HSE06-D3(BJ)//r²SCAN+rVV10 predicts that the reaction Al* + 3 F* + 3 H2(g) → Al vacancy + AlH3(g) + 3 HF(g) at a top Al atom (originally bonded to 6 F) on 6-fold site of α-AlF3(01-12) (1.92 nm² cell) (remark: r2SCAN+rVV10 missed its lab check on which materials etch) has an overall reaction energy per atom removed of 10.12 eV.

RPBE//r²SCAN+rVV10 predicts that the reaction Zr* + 4 F* + pyridine(g) → Zr vacancy + ZrF4(py)(g) (py = pyridine) at a top Zr atom (originally bonded to 6 F) on ZrF4 in the amorphous phase (1.39 nm² cell) (remark: not checked against measurements; one site of one small amorphous model) has an overall reaction energy per atom removed of 0.69 eV.

rev-vdW-DF2//r²SCAN+rVV10 gives the reaction Hf* + 4 F* + 3 CH3COOH(g) → Hf vacancy + HfF(CH3COO)3(g) + 3 HF(g) at a top Hf atom (originally bonded to 6 F; already out on the surface, 6.3 Å from its lattice site) on fluorinated monoclinic HfO2(-111), with 18.3 F per nm² (in a rebuilt form of the surface, 1.31 nm² cell) (remark: r2SCAN+rVV10 missed its lab check on which materials etch; the last uptake includes an O atom's return to its site; the surface has many rebuilt forms, and lower ones may exist; the surface is metastable, as it has a lower form) an overall reaction energy per atom removed of 2.34 eV.

r²SCAN+rVV10 gives the reaction Al* + 3 HCl(g) + NMe3(g) → Al vacancy holding 3 H + AlCl3(NMe3)(g) at a top Al atom (originally bonded to 3 O) on bare (0001) face of alpha-phase Al2O3 (1.37 nm² cell) (remark: not checked against measurements) an overall reaction energy per atom removed of -3.34 eV.